{"formula": "the gas-phase reaction W(NEt2)6 → W(NHEt)(NEt2)5 + C2H4", "xc": "transition-state theory on r2SCAN-D4//PBE0-D3(BJ)", "remark": "not checked against measurements", "log10 of the high-pressure-limit rate constant in s⁻¹ at 200 °C": -15.7, "log10 of the high-pressure-limit rate constant in s⁻¹ at 300 °C": -10.5, "log10 of the high-pressure-limit rate constant in s⁻¹ at 400 °C": -6.8}
{"formula": "SiO₂ film on the Si(111) substrate", "case": "Si atom (bonded to 4 O at 1.58 to 1.75 Å; 2.3 Å from the defect's centre; 2.5 Å into the amorphous SiO2 from the interface) at interstitial H (charge +1; 1.2 Å into the amorphous SiO2 from the interface) in a stack", "xc": "PBEsol ΔSCF on HSE06 geometries", "remark": "atoms' shifts narrowly missed their lab check; one small model of the interface; a lower structure may be missing; the frozen core made Si's shifts 12% too large in test molecules", "Si 2p core-level shift relative to the same atom in the defect-free structure [eV]": 1.36, "initial-state part of the defect-induced Si 2p BE shift (same atom, with vs. without the defect) [eV]": 1.39, "Si 2p chemical shift due to final-state effects, relative to the same atom in the defect-free system [eV]": -0.03}
{"formula": "polar Pca2₁ ZrO₂ with cation-site fractions of 3.12% Zn and 3.12% W", "case": "relaxed lattice parameters and positions (zero stress), one Zr₃₀ZnWO₆₄ SQS, no configurational averaging", "xc": "DFT-PBEsol", "remark": "not checked against measurements", "a lattice parameter [Å]": 5.253, "unit-cell dimension along the b axis [Å]": 5.043, "lattice constant c [Å]": 5.066}
{"formula": "amorphous gallium-zinc oxide (2:1 Ga:Zn)", "case": "Zn atom (neighbours O at 1.93, 1.97 and 1.99 Å; nearest metal Ga at 2.96 Å; 1.99 Å from the defect) at an O vacancy (charge +1; the missing O was bonded to 2 Ga and 1 Zn; nearest metals Ga at 1.9 Å, Zn at 2.0 Å, Ga at 2.2 Å, Ga at 3.2 Å and Ga at 3.5 Å)", "xc": "DFT (r2SCAN)", "remark": "a learned potential made the glass; this form is never the stable one in HSE06", "spin-up minus spin-down s-electron count in the atomic PAW sphere [electrons]": 0.009, "spin-up minus spin-down p occupancy of the atom's PAW sphere [electrons]": 0.017, "net spin of d character in the atom's projector augmented-wave sphere [electrons]": 0.013}